## 4H-CSi in #186, O_C–Vac_C pair, 4H structure, net charge +2, on one carbon site having 4 silicon atoms 1.89 Å away and another having 4 between 1.88 and 1.90 Å away
r²SCAN results
remark: the vacancy's electrons may be shared out unevenly
Bader partial charge q on one carbon atom lying 3.5 Å from the defect center: -2.67 e
Bader partial charge q on one silicon atom lying 3.5 Å from the defect center: 2.12 e
Bader partial charge q on one carbon atom lying 3.8 Å from the defect center: -2.74 e
mean Bader charge per atom for 2 C atoms lying 4.1 Å from the defect center: -2.69 e
mean Bader charge per atom for 2 C atoms lying 4.3 Å from the defect center: -2.73 e
Bader partial charge q on one carbon atom lying 4.7 Å from the defect center: -2.68 e

## amorphous SiO₂ with 4.1 OH groups/nm², C atom (in C6H14NSi; bonded to 3 H and Si; one of 2 alike) of the adsorbed product of the step O-H* + SiMe3(NC4H8) → O-SiMe2(NC4H8)* + CH4, surface coverage 0.69 nm⁻²
r²SCAN on r²SCAN+rVV10 geometries results
remark: one small patch, and a learned potential made the glass; the surface is metastable, as it has a lower form; the product may have lower forms
C Bader charge (ground state): -0.70 e
Bader atomic charge q(C) in the core-hole final state, hole charge counted: -1.40 e
increase in the adsorbate's Bader electron population with the core hole (an overestimate of the charge transfer): 0.08

## gaseous 1,5-cyclooctadiene (cod), C atom (bonded to H and 2 C; one of 4 alike), gas phase, single molecule
r²SCAN on r²SCAN+rVV10 geometries results
C Bader charge (ground state): -0.07 e
Bader atomic charge q(C) in the core-hole final state, hole charge counted: -1.20 e
max–min spread in initial-state C 1s chemical shifts among like atoms: 0.06 eV

## gaseous butylamine (BuNH2), C atom (bonded to 2 H and 2 C; C-C 1.52 Å), isolated molecule
r²SCAN on r²SCAN+rVV10 geometries results
C Bader charge (ground state): 0.08 e
Bader atomic charge q(C) in the core-hole final state, hole charge counted: -1.07 e

## (0001)-oriented β-Si₃N₄ with surface concentrations of 6.0 × 10¹⁴ NH₂/cm² and 6.0 × 10¹⁴ NH/cm², C atom (in C6H19HfN4; bonded to 2 H, N and C; one of 2 alike) of the adsorbed product of the step N-Hf(NEtMe)3* + N2H4 → N-Hf(NEtMe)2(NHNH2)* + HNEtMe (earlier: Hf(NEtMe)4 binds at N-H and loses NEtMe as HNEtMe), surface coverage 0.67 nm⁻²
r²SCAN on r²SCAN+rVV10 geometries results
remark: the product may have lower forms
C Bader charge (ground state): 0.40 e
Bader atomic charge q(C) in the core-hole final state, hole charge counted: -0.73 e
increase in the adsorbate's Bader electron population with the core hole (an overestimate of the charge transfer): 0.11
max–min spread in initial-state C 1s chemical shifts among like atoms: 0.13 eV

## hydroxylated monoclinic ZrO₂(1̄11) surface (4.5 bridging OH/nm²), C atom (in C2H5S; bonded to 3 H and C) of reacted EtSH (split into C2H5S (on Zr) and H (on O)), surface coverage 0.75 nm⁻²
r²SCAN on r²SCAN+rVV10 geometries results
remark: other products may be lower
C Bader charge (ground state): -0.01 e
Bader atomic charge q(C) in the core-hole final state, hole charge counted: -1.09 e
increase in the adsorbate's Bader electron population with the core hole (an overestimate of the charge transfer): 0.15

## bare (0001)-oriented slab of hexagonal La₂O₃, C atom (in C3H9Si; bonded to 3 H and Si, and to La of the surface) of the adsorbed product of the step SiMe3(NMe2) → SiMe3* + NMe2*, surface coverage 0.83 nm⁻²
r²SCAN on r²SCAN+rVV10 geometries results
remark: the product may have lower forms; a little less sure, as it converged slowly
Bader atomic charge q(C) in the core-hole final state, hole charge counted: -1.44 e
increase in the adsorbate's Bader electron population with the core hole (an overestimate of the charge transfer): 0.14

## clean Ru(0001), C atom (in C8H10ORu; bonded to O and Ru, and to 2 Ru of the surface) of reacted RuCpEt(CO)2 (split into C8H10ORu (on Ru) and CO (on Ru)), surface coverage 0.99 nm⁻²
r²SCAN on r²SCAN+rVV10 geometries results
remark: other products may be lower
C Bader charge (ground state): 0.65 e
Bader atomic charge q(C) in the core-hole final state, hole charge counted: -0.05 e
increase in the adsorbate's Bader electron population with the core hole (an overestimate of the charge transfer): 1.03

## bare Si(100), with buckled dimers (p(2×2)), C atom (bonded to O and W; C-O 1.14 Å, C-W 2.10 Å; one of 2 alike) of intact adsorbed W(CO)6, coverage 0.85 per nm²
r²SCAN on r²SCAN+rVV10 geometries results
remark: at best metastable, as a reacted form is lower
C Bader charge (ground state): 0.93 e
max–min spread in initial-state C 1s chemical shifts among like atoms: 0.07 eV

## bare RuAl(110), C atom (bonded to 3 F, and to Ru of the surface) of intact adsorbed CF3, coverage 1.00 per nm²
r²SCAN on r²SCAN+rVV10 geometries results
remark: at best metastable, as a reacted form is lower
C Bader charge (ground state): 1.51 e
Bader atomic charge q(C) in the core-hole final state, hole charge counted: 0.79 e
increase in the adsorbate's Bader electron population with the core hole (an overestimate of the charge transfer): 0.71

## clean Ir(111), C atom (bonded to O and 2 C, and to Ir of the surface; C-O 1.40 Å, C-C 1.44 to 1.52 Å, C-surface Ir 2.12 Å) of intact adsorbed hexafluoroacetylacetone (enol), surface coverage 0.98 nm⁻²
r²SCAN on r²SCAN+rVV10 geometries results
C Bader charge (ground state): 0.46 e
Bader atomic charge q(C) in the core-hole final state, hole charge counted: -0.52 e
increase in the adsorbate's Bader electron population with the core hole (an overestimate of the charge transfer): 0.85

## TiSi in Pnma, interstitial C, another low site, C next to 4 Ti and 2 Si, 1.78 Å from the nearest ideal Ti site
r²SCAN results
Bader charge on C: -2.06 e
QTAIM atomic basin volume of C: 11.8 Å³